Relaxed structures from a DFT study of Sb on S's site in Ge4SeS3 (P-1)

They can include metastable forms and reference structures, such as a clean host or a free molecule. Learned potentials proposed many of the starting structures, and made any amorphous part.

A periodic cell (Ge72S53SbSe18, charge +2, atomic moments summing to 0.7 μB), relaxed in r2SCAN+rVV10:
144
Lattice="6.8548 8.5378 -10.6638 6.9353 8.5062 10.6651 10.3842 -8.4173 -10.6642" pbc="T T T"
Ge 14.578 1.202 -17.389
Ge 16.808 1.602 -15.192
Ge 14.287 -0.887 -14.586
Ge 13.073 4.808 -14.638
Ge 18.855 4.787 -14.647
Se 14.385 -3.404 -14.38
S 15.391 5.326 -14.382
Se 13.506 2.334 -14.266
S 21.21 5.162 -14.32
Sb 15.707 2.324 -12.686
S 12.601 5.122 -12.266
S 18.296 5.116 -12.3
S 11.469 -3.454 -12.218
S 13.765 -0.746 -12.105
S 10.397 2.252 -12.124
Ge 10.228 4.708 -11.953
Ge 15.877 4.96 -12.047
Ge 11.38 -1.074 -11.882
Ge 12.522 7.541 -11.92
Ge 18.297 7.532 -11.939
Ge 13.856 1.349 -10.97
Ge 10.462 -7.315 -9.47
Ge 15.152 -1.864 -9.389
Ge 9.32 -1.705 -9.433
Ge 8.132 3.981 -9.443
Ge 13.879 4.027 -9.409
Ge 19.701 4.051 -9.444
Ge 10.489 6.785 -9.372
Ge 16.273 6.812 -9.361
Ge 22.032 6.848 -9.368
Ge 12.833 -4.577 -9.348
Ge 17.59 1.146 -9.335
Ge 11.568 1.214 -9.333
S 12.77 -2.16 -9.056
S 15.149 0.626 -9.057
S 9.235 0.732 -9.081
S 17.322 3.545 -9.124
S 11.51 3.58 -9.06
S 8.097 6.393 -9.085
S 13.863 6.42 -9.064
S 19.639 6.46 -9.061
S 10.396 9.203 -9.093
S 16.17 9.235 -9.075
S 21.916 9.28 -9.082
S 10.433 -4.924 -9.047
S 12.182 0.705 -7.051
S 7.568 -4.945 -7.01
S 6.391 0.712 -7.017
Se 14.398 3.602 -6.95
S 5.234 6.347 -7.014
S 11.002 6.375 -7.005
S 16.799 6.374 -7
Se 7.531 9.178 -6.966
Se 9.826 -2.073 -6.939
Se 8.605 3.593 -6.943
Se 13.267 9.254 -6.933
Se 19.022 9.292 -6.88
Ge 9.921 -4.586 -6.702
Ge 6.542 -1.692 -6.72
Ge 12.334 -1.719 -6.707
Ge 8.746 1.08 -6.681
Ge 14.499 1.11 -6.657
Ge 5.359 3.942 -6.731
Ge 11.103 3.982 -6.66
Ge 16.93 3.969 -6.743
Ge 7.616 6.642 -6.718
Ge 13.374 6.731 -6.691
Ge 19.166 6.753 -6.693
Ge 10.052 9.592 -6.726
Ge 15.774 9.658 -6.719
Ge 8.41 -0.824 -3.967
Ge 5.075 1.884 -3.974
Ge 10.846 1.923 -3.957
Ge 16.619 1.907 -3.96
Ge 7.284 4.66 -3.96
Ge 9.722 7.537 -3.992
Ge 11.979 10.296 -3.957
Ge 14.286 13.2 -3.954
Ge 14.227 -0.975 -3.929
Ge 13.068 4.678 -3.943
Ge 18.816 4.69 -3.932
Ge 15.488 7.586 -3.949
Se 10.957 -0.591 -3.756
S 6.331 7.721 -3.793
Se 8.755 10.666 -3.794
Se 5.199 -0.64 -3.749
S 7.44 2.262 -3.665
S 13.219 2.269 -3.673
S 18.982 2.284 -3.667
Se 9.804 5.027 -3.741
Se 15.583 5.051 -3.743
S 12.09 7.898 -3.666
Ge 17.851 10.334 -3.738
Se 14.516 10.68 -3.699
S 17.879 7.94 -3.568
S 16.636 13.586 -3.648
S 2.295 -0.649 -1.583
S 13.82 -0.582 -1.573
S 8.037 -0.525 -1.592
S 4.579 2.179 -1.602
S 10.351 2.228 -1.595
S 16.112 2.228 -1.599
S 6.886 5.068 -1.581
S 12.672 5.065 -1.575
S 9.205 7.857 -1.625
S 14.983 7.875 -1.584
S 11.51 10.718 -1.594
S 13.756 13.536 -1.597
Ge 6.812 7.492 -1.404
Ge 2.191 1.772 -1.313
Ge 13.715 1.84 -1.313
Ge 7.948 1.875 -1.305
Ge 16.026 4.64 -1.256
Ge 12.587 7.482 -1.299
Ge 9.136 10.257 -1.305
Ge 11.371 13.143 -1.304
Ge 13.711 15.954 -1.257
Ge 4.519 4.59 -1.227
Ge 10.299 4.635 -1.244
Ge 14.935 10.29 -1.204
Ge 5.915 1.111 1.239
Ge 10.488 6.801 1.243
Ge 11.685 1.145 1.272
Ge 8.225 3.932 1.299
Ge 13.982 3.962 1.288
Ge 12.806 9.634 1.285
S 5.839 3.526 1.613
S 11.603 3.561 1.603
S 8.113 6.364 1.572
S 13.895 6.389 1.578
S 10.41 9.228 1.587
S 12.697 12.048 1.562
S 2.988 3.455 3.668
S 8.743 3.524 3.655
Se 10.977 6.419 3.728
S 7.576 9.16 3.669
Se 9.783 12.069 3.709
Se 5.225 6.353 3.758
Ge 7.745 6.739 3.943
Ge 5.358 3.823 3.988
Ge 11.113 3.89 3.972
Ge 9.957 9.549 3.963
Ge 9.624 7.454 6.717
Se 6.364 7.801 6.928

A periodic cell (Ge72S53SbSe18, charge -1), relaxed in r2SCAN+rVV10:
144
Lattice="6.8548 8.5378 -10.6638 6.9353 8.5062 10.6651 10.3842 -8.4173 -10.6642" pbc="T T T"
Ge 14.559 1.179 -17.375
Ge 16.535 1.819 -14.751
Ge 14.232 -0.915 -14.665
Ge 18.864 4.815 -14.651
Ge 13.086 4.752 -14.619
Se 14.373 -3.439 -14.418
S 16.626 -0.607 -14.441
Se 13.187 2.22 -14.378
S 15.446 5.171 -14.324
S 21.236 5.165 -14.35
S 11.447 -3.423 -12.269
S 13.706 -0.639 -12.288
S 10.26 2.25 -12.277
S 12.593 5.068 -12.257
S 18.402 5.169 -12.279
Sb 16.193 2.197 -12.108
Ge 11.346 -1.008 -11.998
Ge 10.196 4.664 -11.982
Ge 16.002 4.872 -11.959
Ge 13.55 1.76 -11.888
Ge 12.524 7.493 -11.918
Ge 18.317 7.551 -11.937
Ge 10.472 -7.316 -9.472
Ge 17.327 1.248 -9.492
Ge 12.8 -4.498 -9.39
Ge 9.286 -1.659 -9.43
Ge 15.059 -1.623 -9.423
Ge 11.631 1.139 -9.384
Ge 8.126 3.971 -9.442
Ge 13.907 4 -9.434
Ge 19.656 4.055 -9.424
Ge 10.463 6.794 -9.389
Ge 16.242 6.837 -9.379
Ge 21.995 6.869 -9.381
S 10.415 -4.908 -9.089
S 12.684 -2.081 -9.089
S 9.216 0.751 -9.086
S 11.528 3.563 -9.099
S 8.073 6.389 -9.102
S 13.852 6.423 -9.093
S 19.612 6.475 -9.075
S 10.361 9.219 -9.112
S 16.117 9.282 -9.097
S 21.899 9.291 -9.095
S 14.964 0.78 -9.039
S 17.287 3.661 -9.047
S 7.569 -4.957 -6.997
S 6.372 0.707 -7.012
S 12.143 0.734 -6.994
Se 8.609 3.589 -6.956
S 5.21 6.349 -7.031
S 10.986 6.378 -7.032
S 16.748 6.425 -6.989
Se 7.441 9.231 -6.994
Se 13.206 9.271 -6.959
Se 9.776 -2.061 -6.945
Se 15.553 -2.029 -6.943
Se 14.378 3.623 -6.938
Se 20.154 3.658 -6.942
Se 18.975 9.314 -6.941
Ge 9.939 -4.594 -6.704
Ge 6.509 -1.693 -6.715
Ge 12.279 -1.665 -6.717
Ge 8.745 1.057 -6.721
Ge 14.517 1.096 -6.674
Ge 5.343 3.947 -6.732
Ge 11.118 3.972 -6.736
Ge 16.888 4.019 -6.682
Ge 7.582 6.71 -6.731
Ge 13.359 6.744 -6.729
Ge 19.114 6.79 -6.702
Ge 9.945 9.626 -6.746
Ge 15.718 9.669 -6.731
Ge 8.426 -0.975 -3.977
Ge 14.233 -0.974 -3.975
Ge 5.039 1.862 -3.99
Ge 10.801 1.926 -3.981
Ge 16.59 1.927 -3.991
Ge 7.241 4.648 -3.964
Ge 13.028 4.678 -3.969
Ge 18.803 4.685 -3.97
Ge 9.606 7.581 -3.989
Ge 15.389 7.592 -3.983
Ge 11.859 10.346 -3.975
Ge 17.621 10.362 -3.985
Ge 14.247 13.24 -3.992
Se 10.945 -0.59 -3.754
Se 9.751 5.06 -3.75
Se 8.666 10.695 -3.837
Se 14.376 10.712 -3.772
Se 5.188 -0.667 -3.746
Se 16.735 -0.593 -3.746
S 7.404 2.238 -3.695
S 13.173 2.279 -3.673
S 18.955 2.287 -3.679
Se 15.533 5.064 -3.741
S 11.975 7.935 -3.685
S 17.754 7.948 -3.685
S 16.619 13.596 -3.679
S 2.27 -0.64 -1.608
S 8.027 -0.556 -1.607
S 13.826 -0.548 -1.609
S 4.548 2.18 -1.617
S 10.302 2.247 -1.612
S 16.088 2.255 -1.613
S 6.846 5.032 -1.608
S 12.615 5.092 -1.605
S 9.078 7.923 -1.627
S 14.886 7.914 -1.616
S 11.473 10.745 -1.617
S 13.758 13.55 -1.617
Ge 6.696 7.514 -1.406
Ge 2.166 1.779 -1.322
Ge 7.904 1.853 -1.333
Ge 13.706 1.863 -1.316
Ge 4.488 4.599 -1.261
Ge 10.24 4.656 -1.264
Ge 16.015 4.661 -1.254
Ge 12.504 7.517 -1.329
Ge 9.03 10.333 -1.338
Ge 14.823 10.337 -1.285
Ge 11.368 13.148 -1.323
Ge 13.691 15.96 -1.258
Ge 5.882 1.131 1.219
Ge 11.634 1.171 1.234
Ge 10.448 6.826 1.234
Ge 8.208 3.968 1.295
Ge 13.968 3.978 1.309
Ge 12.774 9.619 1.292
S 5.818 3.547 1.569
S 11.582 3.587 1.591
S 8.087 6.38 1.58
S 13.85 6.397 1.582
S 10.398 9.227 1.595
S 12.685 12.046 1.565
S 2.956 3.495 3.624
S 8.717 3.535 3.654
Se 10.939 6.422 3.725
S 7.537 9.187 3.674
Ge 5.323 3.862 3.936
Ge 11.084 3.898 3.962
Ge 7.68 6.81 3.951
Ge 9.883 9.54 3.968
Ge 9.618 7.457 6.685

A periodic cell (Ge72S53SbSe18, charge +1), relaxed in r2SCAN+rVV10:
144
Lattice="6.8548 8.5378 -10.6638 6.9353 8.5062 10.6651 10.3842 -8.4173 -10.6642" pbc="T T T"
Ge 14.573 1.175 -17.399
Ge 16.746 1.643 -15.12
Ge 14.249 -0.898 -14.577
Ge 13.087 4.772 -14.612
Ge 18.847 4.796 -14.65
Se 14.365 -3.429 -14.395
S 15.4 5.294 -14.364
S 21.206 5.16 -14.336
Se 13.561 2.316 -14.204
Sb 15.799 2.3 -12.586
S 18.323 5.117 -12.288
S 11.454 -3.467 -12.237
S 12.597 5.109 -12.238
S 13.764 -0.746 -12.131
S 10.372 2.231 -12.117
Ge 15.901 4.953 -12.011
Ge 11.377 -1.076 -11.89
Ge 10.224 4.69 -11.927
Ge 12.509 7.527 -11.903
Ge 18.297 7.524 -11.929
Ge 13.785 1.437 -11.043
Ge 10.453 -7.315 -9.499
Ge 12.802 -4.546 -9.363
Ge 15.092 -1.809 -9.399
Ge 9.265 -1.684 -9.413
Ge 8.121 3.965 -9.433
Ge 13.855 4.011 -9.402
Ge 19.668 4.048 -9.445
Ge 10.477 6.779 -9.369
Ge 16.257 6.824 -9.351
Ge 22.001 6.852 -9.378
Ge 11.517 1.139 -9.305
Ge 17.5 1.152 -9.335
S 10.407 -4.922 -9.075
S 12.712 -2.128 -9.05
S 9.131 0.732 -9.053
S 15.068 0.661 -9.056
S 17.28 3.571 -9.117
S 8.083 6.378 -9.096
S 13.852 6.419 -9.069
S 19.61 6.458 -9.069
S 10.386 9.202 -9.099
S 21.898 9.285 -9.108
S 11.488 3.558 -9.05
S 16.148 9.254 -9.048
S 7.557 -4.963 -6.995
S 6.313 0.718 -6.994
S 12.125 0.717 -6.961
Se 20.137 3.657 -6.952
S 5.212 6.353 -7.024
S 10.99 6.378 -7.004
S 16.77 6.392 -6.984
Se 7.496 9.192 -7.005
Se 9.785 -2.077 -6.927
Se 8.582 3.592 -6.934
Se 14.364 3.606 -6.935
Se 13.238 9.258 -6.926
Se 19.002 9.304 -6.87
Ge 9.92 -4.598 -6.714
Ge 6.486 -1.683 -6.694
Ge 12.288 -1.705 -6.68
Ge 8.681 1.067 -6.676
Ge 5.33 3.952 -6.729
Ge 11.088 3.975 -6.675
Ge 16.896 3.983 -6.737
Ge 7.596 6.666 -6.731
Ge 13.366 6.731 -6.696
Ge 19.142 6.763 -6.692
Ge 10.001 9.602 -6.736
Ge 15.739 9.676 -6.696
Ge 14.457 1.104 -6.636
Ge 8.401 -0.863 -3.964
Ge 5.033 1.872 -3.973
Ge 10.812 1.922 -3.959
Ge 16.585 1.913 -3.965
Ge 7.255 4.648 -3.966
Ge 9.682 7.546 -4.004
Ge 11.969 10.298 -3.963
Ge 14.273 13.198 -3.951
Ge 14.222 -0.979 -3.948
Ge 13.044 4.677 -3.945
Ge 18.799 4.674 -3.945
Ge 15.454 7.601 -3.939
Se 8.755 10.664 -3.865
S 6.299 7.725 -3.812
Se 5.184 -0.662 -3.732
Se 10.936 -0.596 -3.742
S 7.398 2.25 -3.667
S 13.184 2.27 -3.664
S 18.953 2.27 -3.673
Se 9.775 5.032 -3.741
Se 15.556 5.062 -3.743
S 12.055 7.898 -3.67
Ge 17.891 10.332 -3.728
Se 14.496 10.683 -3.698
S 17.852 7.941 -3.586
S 16.628 13.566 -3.63
S 2.28 -0.658 -1.592
S 13.813 -0.576 -1.593
S 8.021 -0.524 -1.587
S 4.553 2.176 -1.602
S 10.318 2.234 -1.59
S 16.087 2.236 -1.602
S 6.862 5.066 -1.594
S 12.637 5.069 -1.58
S 9.154 7.873 -1.638
S 14.942 7.874 -1.57
S 11.464 10.719 -1.6
S 13.739 13.534 -1.593
Ge 6.756 7.503 -1.435
Ge 9.073 10.277 -1.38
Ge 2.169 1.764 -1.313
Ge 13.698 1.844 -1.306
Ge 7.916 1.875 -1.305
Ge 16.008 4.646 -1.256
Ge 12.542 7.488 -1.3
Ge 11.351 13.143 -1.312
Ge 13.693 15.949 -1.255
Ge 4.489 4.596 -1.241
Ge 10.259 4.638 -1.246
Ge 14.903 10.285 -1.196
Ge 5.904 1.113 1.241
Ge 10.443 6.818 1.241
Ge 11.668 1.151 1.287
Ge 8.197 3.948 1.295
Ge 13.96 3.966 1.309
Ge 12.766 9.631 1.298
S 5.817 3.527 1.592
S 11.581 3.567 1.606
S 8.068 6.381 1.571
S 13.839 6.385 1.606
S 10.363 9.235 1.577
S 12.673 12.047 1.569
S 2.961 3.465 3.647
S 8.711 3.538 3.659
Se 5.179 6.357 3.749
Se 10.928 6.421 3.73
S 7.522 9.173 3.67
Ge 7.69 6.755 3.943
Ge 5.33 3.826 3.969
Ge 11.084 3.891 3.973
Ge 9.908 9.551 3.951
Ge 9.616 7.43 6.711
Se 6.348 7.805 6.924

A periodic cell (Ge32S23SbSe8, charge +1), relaxed in r2SCAN+rVV10 with forces of up to 0.10 eV/Å left:
64
Lattice="2.3529 -11.3034 -0.0003 -11.5463 -0.0593 -0.0006 -3.515 2.8268 -10.6645" pbc="T T T"
Ge -1.107 -7.347 -9.553
Ge -6.886 -7.419 -9.389
Ge -10.314 -4.628 -9.38
Ge -8.036 -1.801 -9.428
Ge -2.255 -1.785 -9.449
Ge -5.702 0.946 -9.4
Ge -11.448 0.996 -9.37
Ge -4.525 -4.679 -9.28
S -9.244 -7.88 -9.053
S -3.453 -7.886 -9.128
S -12.742 -5.025 -9.083
S -4.631 -2.26 -9.105
S -10.415 -2.216 -9.09
S -13.854 0.582 -9.1
S -8.091 0.625 -9.067
S -6.925 -5.023 -8.997
Se -0.547 -7.819 -6.961
S -9.792 -5.048 -7.003
S -10.932 0.608 -7.008
S -5.157 0.603 -7.043
Se -6.366 -7.809 -6.905
S -4.019 -5.035 -6.923
Se -7.543 -2.145 -6.918
Se -1.764 -2.111 -6.935
Ge -9.569 -7.441 -6.694
Ge -3.891 -7.436 -6.709
Ge -1.641 -4.614 -6.73
Ge -10.779 -1.793 -6.717
Ge -5.037 -1.797 -6.727
Ge -2.78 0.926 -6.742
Ge -8.553 0.953 -6.695
Ge -7.432 -4.663 -6.635
Ge -1.622 -6.772 -4.741
Ge -7.698 -6.732 -3.952
Ge -10.994 -3.843 -4.038
Ge -5.33 -3.835 -3.999
Ge -8.79 -1.073 -3.955
Ge -10.015 -9.519 -3.891
Ge -4.258 -9.378 -3.856
Ge -3.076 -0.976 -3.935
Se -10.849 -6.372 -3.807
S -2.94 -3.397 -3.778
S -7.645 -9.151 -3.653
Se -5.162 -6.365 -3.72
S -8.643 -3.48 -3.657
Se -12.103 -0.725 -3.742
Se -6.279 -0.622 -3.712
S -1.953 -8.711 -3.29
S -0.009 -3.471 -1.666
S -8.077 -6.33 -1.589
S -5.754 -3.507 -1.621
S -9.246 -0.684 -1.588
S -4.819 -9.152 -1.528
S 1.152 -9.1 -1.478
Sb -2.198 -6.735 -1.539
Ge -2.348 -3.953 -1.537
S -3.408 -0.779 -1.54
Ge -7.154 -9.596 -1.301
Ge 1.007 -6.662 -1.255
Ge -8.14 -3.922 -1.299
Ge -11.591 -1.139 -1.272
Ge -4.876 -6.76 -1.218
Ge -5.817 -1.109 -1.238
Ge -1.072 -9.759 -0.781

A periodic cell (Ge32S23SbSe8, charge +2, atomic moments summing to 0.6 μB), relaxed in r2SCAN+rVV10 with forces of up to 0.12 eV/Å left:
64
Lattice="2.3529 -11.3034 -0.0003 -11.5463 -0.0593 -0.0006 -3.515 2.8268 -10.6645" pbc="T T T"
Ge -1.152 -7.403 -9.528
Ge -6.821 -7.417 -9.439
Ge -10.206 -4.598 -9.366
Ge -8.03 -1.755 -9.407
Ge -4.513 -4.561 -9.272
Ge -2.262 -1.734 -9.335
Ge -11.45 0.982 -9.338
Ge -5.725 1.051 -9.348
S -9.197 -7.881 -9.103
S -3.486 -7.791 -9.109
S -12.653 -5.035 -9.114
S -6.886 -4.978 -9.057
S -8.1 0.665 -9.056
S -10.404 -2.21 -9.043
S -4.626 -2.158 -8.993
S -13.854 0.598 -9.028
Se -0.516 -7.806 -6.952
S -9.752 -5.069 -7.008
S -10.938 0.605 -6.976
S -5.188 0.677 -6.971
Se -6.373 -7.772 -6.924
S -3.973 -4.995 -6.937
Se -7.56 -2.124 -6.899
Se -1.75 -2.126 -6.856
Ge -3.882 -7.4 -6.768
Ge -9.514 -7.464 -6.746
Ge -7.397 -4.637 -6.676
Ge -1.619 -4.619 -6.709
Ge -10.763 -1.797 -6.664
Ge -8.571 0.99 -6.682
Ge -2.803 0.958 -6.662
Ge -5.066 -1.726 -6.621
Ge -1.789 -7.071 -4.734
Ge -4.127 -9.611 -4.075
Ge -8.883 -1.16 -3.976
Ge -9.913 -9.448 -3.912
Ge -7.772 -6.775 -3.904
Ge -11.183 -3.807 -3.882
Ge -5.298 -3.84 -3.914
Ge -3.114 -1.097 -3.93
S -1.716 -9.314 -3.83
Se -5.244 -6.394 -3.788
S -7.533 -9.165 -3.666
Se -6.374 -0.795 -3.73
Se -12.166 -0.667 -3.749
S -8.782 -3.562 -3.624
S -2.918 -3.512 -3.566
Se 0.273 -6.28 -3.367
S -4.597 -9.23 -1.665
Sb -1.896 -6.336 -1.612
S -5.809 -3.526 -1.56
S -9.27 -0.673 -1.605
S -3.509 -0.642 -1.564
S 1.18 -9.167 -1.504
S -7.99 -6.341 -1.524
S -0.022 -3.291 -1.53
Ge -1.247 -9.508 -1.404
Ge -4.608 -6.888 -1.429
Ge -6.971 -9.587 -1.331
Ge -8.197 -3.907 -1.265
Ge -11.633 -0.972 -1.256
Ge -2.351 -3.676 -1.196
Ge -5.876 -1.103 -1.22
Ge -10.204 -6.903 -0.75

A periodic cell (Ge32S23SbSe8, charge +3), relaxed in HSE06:
64
Lattice="2.3529 -11.3034 -0.0003 -11.5463 -0.0593 -0.0006 -3.515 2.8268 -10.6645" pbc="T T T"
Ge -1.101 -7.442 -9.515
Ge -2.323 -1.694 -9.463
Ge -6.763 -7.682 -9.382
Ge -4.369 -4.57 -9.386
Ge -8.095 -1.722 -9.382
Ge -5.702 1.036 -9.36
Ge -10.307 -4.439 -9.327
Ge -11.501 0.937 -9.34
S -12.56 -5.033 -9.165
S -9.154 -7.952 -9.071
S -3.442 -7.805 -9.101
S -6.779 -5.155 -9.053
S -4.666 -2.206 -9.09
S -13.912 0.637 -9.054
S -10.463 -2.157 -9.039
S -8.123 0.654 -9.049
S -9.737 -5.077 -7.155
S -3.938 -4.999 -7.072
Se -1.815 -2.114 -6.956
S -10.96 0.619 -6.972
S -5.204 0.646 -7
Se -6.314 -7.798 -6.883
Se -0.497 -7.816 -6.934
Se -7.582 -2.119 -6.927
Ge -3.806 -7.393 -6.756
Ge -9.5 -7.503 -6.741
Ge -1.584 -4.598 -6.744
Ge -5.058 -1.745 -6.7
Ge -2.823 0.926 -6.677
Ge -8.579 0.954 -6.661
Ge -7.445 -4.595 -6.62
Ge -10.878 -1.762 -6.596
Ge -1.541 -6.992 -4.563
Ge -4.125 -9.469 -3.952
Ge -5.387 -3.743 -3.97
Ge -3.168 -0.92 -3.998
Ge -9.83 -9.51 -3.948
Ge -11.16 -3.874 -3.939
Ge -8.913 -1.105 -3.949
S -1.695 -9.243 -3.813
Ge -7.521 -6.784 -3.791
Se -12.169 -0.727 -3.765
Se -10.816 -6.393 -3.725
Se -4.951 -6.241 -3.706
S -8.79 -3.51 -3.669
S -3.062 -3.301 -3.703
Se -6.392 -0.689 -3.728
S -7.449 -9.169 -3.573
Sb -2.923 -6.247 -2.05
S 1.201 -9.148 -1.579
S -5.822 -3.481 -1.61
S -0.19 -3.492 -1.612
S -9.33 -0.754 -1.577
S -3.518 -0.552 -1.62
S -8.014 -6.314 -1.511
Ge -1.221 -9.452 -1.414
S -4.652 -9.377 -1.425
Ge -2.625 -3.61 -1.363
Ge -8.206 -3.864 -1.324
Ge -0.162 -1.088 -1.287
Ge -7.039 -9.688 -1.243
Ge -10.362 -6.817 -1.206
Ge -5.878 -1.073 -1.245
Ge -4.564 -7.38 -0.235

A periodic cell (Ge32S23SbSe8, charge +2, net moment 1 μB), relaxed in HSE06:
64
Lattice="2.3529 -11.3034 -0.0003 -11.5463 -0.0593 -0.0006 -3.515 2.8268 -10.6645" pbc="T T T"
Ge -1.147 -7.39 -9.517
Ge -6.777 -7.644 -9.378
Ge -10.393 -4.528 -9.361
Ge -8.104 -1.756 -9.383
Ge -2.305 -1.723 -9.447
Ge -5.705 1.035 -9.369
Ge -4.38 -4.598 -9.345
Ge -11.488 0.951 -9.34
S -9.164 -7.935 -9.072
S -3.477 -7.816 -9.099
S -6.801 -5.149 -9.057
S -12.735 -5.022 -9.126
S -4.663 -2.214 -9.088
S -13.892 0.614 -9.07
S -8.115 0.637 -9.06
S -10.468 -2.187 -9.045
S -9.786 -5.056 -7.11
Se -0.522 -7.804 -6.982
S -3.994 -5.005 -7.017
S -10.948 0.606 -6.98
S -5.194 0.641 -7.011
Se -6.325 -7.812 -6.878
Se -7.581 -2.14 -6.925
Se -1.813 -2.106 -6.942
Ge -9.546 -7.472 -6.742
Ge -3.818 -7.406 -6.742
Ge -1.633 -4.606 -6.73
Ge -5.053 -1.752 -6.712
Ge -8.57 0.945 -6.678
Ge -2.812 0.954 -6.705
Ge -7.477 -4.629 -6.645
Ge -10.859 -1.782 -6.635
Ge -1.564 -6.951 -4.524
Ge -9.833 -9.513 -3.961
Ge -5.354 -3.791 -3.953
Ge -3.165 -0.916 -3.999
Ge -4.143 -9.47 -3.937
Ge -11.124 -3.879 -3.948
Ge -8.902 -1.109 -3.948
S -1.713 -9.23 -3.817
Ge -7.464 -6.778 -3.762
Se -10.765 -6.409 -3.784
Se -12.161 -0.728 -3.765
S -3.042 -3.292 -3.699
Se -6.386 -0.703 -3.737
S -7.45 -9.163 -3.572
Se -4.867 -6.267 -3.62
S -8.765 -3.507 -3.648
Sb -2.742 -6.231 -2.024
S 1.176 -9.136 -1.601
S -5.811 -3.484 -1.596
S -0.143 -3.488 -1.614
S -9.312 -0.74 -1.58
S -3.528 -0.548 -1.619
S -8.037 -6.326 -1.494
S -4.615 -9.354 -1.448
Ge -1.246 -9.446 -1.43
Ge -2.577 -3.599 -1.359
Ge -10.409 -6.8 -1.268
Ge -8.193 -3.874 -1.298
Ge -0.139 -1.088 -1.287
Ge -7.007 -9.67 -1.232
Ge -5.884 -1.064 -1.25
Ge -4.544 -7.275 -0.302

A periodic cell (Ge32S23SbSe8, charge +1), relaxed in HSE06:
64
Lattice="2.3529 -11.3034 -0.0003 -11.5463 -0.0593 -0.0006 -3.515 2.8268 -10.6645" pbc="T T T"
Ge -1.208 -7.328 -9.535
Ge -6.816 -7.586 -9.385
Ge -10.476 -4.596 -9.38
Ge -8.102 -1.779 -9.388
Ge -2.296 -1.738 -9.445
Ge -11.489 0.979 -9.354
Ge -5.708 1.038 -9.378
Ge -4.429 -4.618 -9.323
S -9.198 -7.906 -9.081
S -3.52 -7.823 -9.11
S -6.867 -5.129 -9.057
S -12.901 -4.986 -9.116
S -10.468 -2.196 -9.068
S -4.668 -2.209 -9.102
S -13.885 0.609 -9.094
S -8.103 0.625 -9.075
S -9.845 -5.017 -7.051
Se -0.564 -7.775 -7.032
S -4.065 -5.003 -6.983
S -10.943 0.606 -7.002
S -5.188 0.64 -7.022
Se -6.348 -7.819 -6.883
Se -7.585 -2.148 -6.923
Se -1.82 -2.09 -6.943
Ge -9.607 -7.426 -6.747
Ge -3.843 -7.41 -6.742
Ge -7.521 -4.648 -6.66
Ge -1.692 -4.607 -6.739
Ge -10.851 -1.788 -6.687
Ge -5.05 -1.759 -6.735
Ge -8.569 0.947 -6.701
Ge -2.811 0.994 -6.735
Ge -1.596 -6.904 -4.477
Ge -9.842 -9.511 -3.982
Ge -11.083 -3.887 -3.975
Ge -8.883 -1.123 -3.968
Ge -3.159 -0.924 -4.005
Ge -4.15 -9.479 -3.944
Ge -5.316 -3.837 -3.937
S -1.723 -9.222 -3.836
Se -10.722 -6.426 -3.833
Se -12.154 -0.724 -3.769
Se -6.376 -0.721 -3.758
Ge -7.42 -6.774 -3.741
S -3.015 -3.297 -3.696
S -7.458 -9.157 -3.598
S -8.735 -3.512 -3.644
Se -4.795 -6.289 -3.526
Sb -2.596 -6.242 -1.949
S 1.14 -9.121 -1.632
S -5.798 -3.486 -1.587
S -0.089 -3.475 -1.629
S -9.285 -0.737 -1.603
S -3.534 -0.549 -1.63
Ge -1.282 -9.445 -1.459
S -4.58 -9.345 -1.49
S -8.06 -6.34 -1.482
Ge -2.515 -3.6 -1.355
Ge -10.459 -6.786 -1.335
Ge -8.177 -3.885 -1.284
Ge -11.652 -1.142 -1.295
Ge -5.887 -1.056 -1.264
Ge -6.975 -9.663 -1.249
Ge -4.578 -7.173 -0.393

A periodic cell (Ge32S23SbSe8, net moment 1 μB), relaxed in HSE06:
64
Lattice="2.3529 -11.3034 -0.0003 -11.5463 -0.0593 -0.0006 -3.515 2.8268 -10.6645" pbc="T T T"
Ge -1.137 -7.36 -9.45
Ge -6.838 -7.431 -9.4
Ge -10.356 -4.643 -9.359
Ge -8.054 -1.789 -9.425
Ge -2.276 -1.763 -9.41
Ge -11.469 1 -9.364
Ge -4.532 -4.621 -9.302
Ge -5.692 1.053 -9.347
S -9.202 -7.879 -9.085
S -10.425 -2.222 -9.072
S -13.861 0.592 -9.074
S -8.082 0.633 -9.079
S -3.473 -7.821 -9.046
S -12.759 -5.025 -9.035
S -6.926 -5.02 -9.031
S -4.644 -2.199 -9.043
Se -0.56 -7.791 -6.988
S -9.787 -5.039 -7.01
S -10.929 0.605 -7.019
S -5.166 0.645 -6.986
Se -6.346 -7.808 -6.91
S -4.023 -5.008 -6.947
Se -7.557 -2.144 -6.931
Se -1.774 -2.118 -6.918
Ge -9.607 -7.441 -6.731
Ge -3.843 -7.403 -6.688
Ge -7.43 -4.667 -6.675
Ge -1.655 -4.644 -6.676
Ge -10.806 -1.792 -6.711
Ge -5.045 -1.751 -6.681
Ge -8.559 0.966 -6.718
Ge -2.79 0.993 -6.711
Ge -1.785 -6.85 -4.199
Ge -9.933 -9.511 -3.99
Ge -4.174 -9.532 -4.014
Ge -11.076 -3.851 -3.987
Ge -8.864 -1.127 -3.978
Ge -3.118 -1.072 -3.967
Ge -7.658 -6.753 -3.95
Se -10.873 -6.403 -3.864
Ge -5.296 -3.862 -3.92
S -1.768 -9.214 -3.808
S -7.579 -9.155 -3.661
Se -5.153 -6.382 -3.652
S -8.713 -3.515 -3.657
Se -12.151 -0.723 -3.749
Se -6.362 -0.744 -3.743
S -2.941 -3.453 -3.608
S -4.648 -9.235 -1.631
S 1.063 -9.074 -1.631
Sb -2.218 -6.363 -1.568
S -8.116 -6.335 -1.597
S -5.791 -3.517 -1.578
S 0.021 -3.431 -1.616
S -9.258 -0.686 -1.618
S -3.51 -0.608 -1.613
Ge -1.314 -9.47 -1.442
Ge 1.004 -6.675 -1.377
Ge -7.008 -9.597 -1.322
Ge -8.184 -3.929 -1.3
Ge -2.361 -3.695 -1.256
Ge -11.605 -1.111 -1.276
Ge -4.826 -6.863 -1.158
Ge -5.85 -1.091 -1.248
